crystal; symmetry; system; theory; remark; result
LaZnGa3; -; (100)-oriented film, thickness ≈ 9 Å, Tl substituted for the outermost Ga; DFT (PBEsol); -; "mean distance to the nearest neighbour 2.697 Å; height between the outermost atoms 7.789 Å; distance from a replaced site to the nearest atom of the rest of the film 2.717 Å"
Au2Ga5; C2/c; -; BEEF-vdW; doubtful: it includes the strain energy of another functional's geometry; formation energy -0.1 eV/atom